Simulation summary

formula	space group	case	method	remark	result
the reaction SiH3CH3* → CH3* + SiH3* on Si-terminated NiSi2(111)	-	-	RPBE//rev-vdW-DF2	the reactant is unbound in this method, so this means little	E$_{TS}$ − E$_{IS}$, with the adsorbed reactant as initial state 1.82 eV
monoclinic InGaZnO$_4$	No. 10	$\mathrm{N_{i}}$, Ga and Zn ordered in rows, charge +2, spin 1/2, about Cs symmetry, nucleus: In with 6 O at 2.09 to 2.43 Å and 1 N at 2.20 Å, 2.2 Å from the atom with the most spin	PBEsol on HSE06 geometries	the isotropic part lacks core polarization	A$_{iso}$(¹¹⁵In) -47.5 MHz; b(¹¹⁵In) (A∥ = a + 2b) -2.51 MHz
orthorhombic NiSi	No. 62	unsupported 0.77-nm-thick nanosheet with (100) faces, made, 12 atomic layers, Si termination top and bottom, bulk-truncated d$_{12}$(Si–Ni) = 0.87 Å, ordered H adatoms (5.4 nm⁻²) on the top face only	RPBE on rescaled r2SCAN geometries	this method missed its lab check on elements' work functions	(Φ$_{top}$ + Φ$_{bottom}$)/2 4.78 eV
amorphous In-Ga-Zn oxide (In:Ga:Zn = 1:3:2)	-	O atom (bonded to 2 Ga and 1 Zn; 3.09 Å from the defect) at an O vacancy (charge +2; the missing O was bonded to 2 In and 1 Ga; nearest metals Ga at 2.0 Å, Ga at 2.4 Å, In at 2.4 Å, In at 3.0 Å and Ga at 3.0 Å)	r²SCAN	such values missed their lab check; a learned potential made the glass; includes a lasting rearrangement of the glass; the sign means little, as η is near 1	¹⁷O quadrupolar coupling constant C_Q 5.38 MHz; EFG tensor asymmetry 0.95
*CH$_3$CO + *O → *CH$_2$CO + *OH on W(110)	-	-	RPBE//rev-vdW-DF2	not checked against measurements	Δ$_r$E for separately adsorbed species 1.16 eV
amorphous SiO$_2$ with 4.1 OH/nm²	-	full inhibitor layer of pyridine (bound by pyridine → pyridine*), 1.45 nm² supercell, coverage of 2.1 molecules/nm²	r2SCAN+rVV10	one more molecule would fit; one patch of a glass that a learned potential made; the slab has a lower form; this layer may not form	mean net Bader charge of the largest adsorbed fragment per molecule 0.08 e; change in cell dipole moment relative to the uninhibited surface, positive with the positive end outward 1.01 e Å
reaction Al(dmap)(CH3)* → Al(dmap)* + CH3* on Cu(111)	-	dmap: 1-dimethylamino-2-propoxide	r2SCAN+rVV10//rev-vdW-DF2	the same calculation in rev-vdW-DF2 missed its lab check	E$_{TS}$ − E$_{IS}$, with the adsorbed reactant as initial state 0.75 eV
decomposition of adsorbed CHCHO to adsorbed HCO and adsorbed CH on the Ru(10$\bar{1}$1) surface	-	-	rev-vdW-DF2	this method missed its lab check	E$_{TS}$ − E$_{IS}$, with the adsorbed reactant as initial state 0.65 eV
clean Ir(111) surface	-	O atom (bonded to C, and to Ir of the surface) of intact adsorbed COS, adsorbed at an areal density of 0.98/nm²	r2SCAN ΔSCF on r2SCAN+rVV10 geometries	its lab check passed, but had no case like this; at best metastable, as a reacted form is lower	O 1s binding energy (referenced to the Fermi level, calibrated to one measured line) 531.39 eV
(0001)-oriented α-Al$_2$O$_3$ with a hydroxylated surface (15.3 bridging OH sites/nm²)	-	band of the O-H stretch of hydrogen-bonded OH bonded to two Al (the 3rd highest in wavenumber of 4 such; one mode per cell) at the reacting site before the step O-H* + O-MoF5* → (O)2MoF4* + HF (earlier: MoF6 binds at O-H and loses F as HF), slab model with a cell area of 1.4 nm²	r2SCAN+rVV10	-	mean bond distance of the stretching bonds 0.967 angstrom; k$_∥$ (Cartesian, interatomic, along the bond) 46.2 eV/Å²; d$_{HB}$(H···O) 1.97 angstrom
amorphous InGaZnO_x (In/Ga/Zn molar ratio 2/1/2)	-	O atom (bonded to 1 In, 1 Ga and 1 Zn at 1.82 to 2.06 Å), quenched structure 1, no defects	r²SCAN	such values missed their lab check; a learned potential made the glass; the sign means little, as η is near 1	¹⁷O quadrupolar coupling constant C_Q 5.03 MHz; EFG tensor asymmetry 0.91
a regular O atom (as a self-trapping site) near the interface of amorphous HfO2 on amorphous In3GaZn2O8	-	6.2 Å into the amorphous HfO2 from interface 2, at a site bonded to 2 Hf	HSE06	one site in one model	net spin magnetic moment in charge state +2 0.00 μB